Compound; Case; Theory; Remark; Result
wurtzite AlN; Be-on-Al substitution neighboring a Sc-on-Al substitution, charge state -1; DFT (r2SCAN); -; "average Bader charge of 2 Al atoms 4.0 Å from the defect center 2.40 e; Bader effective charge of an individual Al atom at a distance of 4.3 Å from the defect center 2.39 e"
Al₂O₃ (amorphous, bare surface); "surface Al atom (bonded to 5 O; 2.4 Å below the adsorbate-free surface's top heavy atom) beside reacted acetylacetone (enol) (split into C5H7O2 (on Al) and H (on O)), θ = 0.90 nm⁻²"; r2SCAN on r2SCAN+rVV10 geometries; "one small patch, and a learned potential made the glass; other products may be lower"; "Al Bader charge (ground state) 2.50 e; final-state Bader charge of Al, including the core-hole charge 2.97 e"